Calculated properties

bare (010) surface of NiSi (space group Pnma, b < a and b < c), surface Si atom (bonded to 4 Ni and Si, and to C of the adsorbate; level with the adsorbate-free surface's top heavy atom) beside intact adsorbed RuCp2, coverage 0.89 per nm² by r2SCAN ΔSCF on r2SCAN+rVV10 geometries (remark: its lab check passed, but had no case like this; the thin slab distorts; the surface is metastable, as it has a lower form; partly dissociated, with a bond stretched by over 18%) -> Si 2p3/2 binding energy (referenced to the Fermi level, calibrated to one measured line) 99.46 eV, XPS chemical shift of Si 2p3/2 from the substrate component -0.11 eV, Si 2p3/2 core-level shift excluding final-state screening, relative to the same line of the substrate -0.05 eV, screening component of the substrate-referenced silicon 2p3/2 binding-energy shift -0.06 eV